Task: estimate the GW (G₀W₀@r2SCAN) result for RbAlO₂ (rubidium aluminate) (No. 227).
Answer: calculated VBM–CBM gap 6.57 eV

Q: What does DFT (r2SCAN) give for CaIrO3-type magnesium metagermanate?
A: The total magnetic moment per atom is 0.00 μB/atom.

Q: What does r2SCAN+rVV10 give for LiCaCuSnS₄ (No. 82)?
A: The shear modulus G is 11 GPa and the elastic modulus is 30 GPa.

Q: What does hybrid DFT (HSE06) give for Mg₃Ge₂Se₂ (No. 166)?
A: The calculated VBM–CBM gap is 0.16 eV.

Q: What does DFT (r2SCAN) give for NbRuB (No. 51)?
A: The bulk modulus is 288 GPa.

Q: What does DFT (r2SCAN) give for NaCuSe (No. 194)?
A: The formation energy is -0.73 eV/atom.

Task: estimate the r2SCANh result for Ca₇Ta₁₆PoO₄₈ (No. 8).
Answer: density 7.37 g/cc and energy relative to competing phases 97 meV atom⁻¹

Q: What does RPBE give for an Ir₃Si(101) slab (No. 140)?
A: The RPBE ΔE_ads(*H) is -0.45 eV, the adsorption energy of OH calculated with the RPBE functional is 0.08 eV and the RPBE adsorption energy of H relative to that of OH is -0.54 eV.

Q: What does DFT (r2SCAN) give for CaCu₂O₂ (No. 141)?
A: The density is 5.07 g/cc, the energy relative to competing phases is 71 meV atom⁻¹ and the cohesive energy (E_coh) is 4.65 eV/atom.

Task: estimate the DFT (PBEsol) result for Sc₃WRe₅ (No. 166).
Answer: bulk modulus 234 GPa

Task: estimate the DFT (r2SCAN) result for Pt4Cu4Be8H (P4/mmm) (no spin).
Answer: V/N 10.1 Å^3/atom

Q: What does r2SCAN+rVV10 give for BN (R3m)?
A: The calculated VBM–CBM gap is 5.72 eV.
Experiment gives BN (hexagonal, P63/mmc) a band gap of 6.0 eV (direct).